- MgZn3Se4 (P-43m), Fe on Mg's site, an ordered alloy: DD-RSH-CAM distance from the Fe atom to its nearest neighbour, Se (charge +1) 2.45 Å, displacement of the Fe atom from the lattice site (charge +1) 0.01 Å, distance from the Fe atom to its nearest neighbour, Se (charge 0) 2.53 Å, displacement of the Fe atom from the lattice site (charge 0) 0.01 Å
- Zn7MgSe8 (F-43m, No. 216), Fe(Zn), ordered alloy, 24g site, 4 Se neighbours at a mean 2.46 Å: DD-RSH-CAM distance from the Fe atom to its nearest neighbour, Se (charge +1) 2.42 Å, displacement of the Fe atom from the lattice site (charge +1) 0.01 Å, distance from the Fe atom to its nearest neighbour, Se (charge 0) 2.51 Å, displacement of the Fe atom from the lattice site (charge 0) 0.01 Å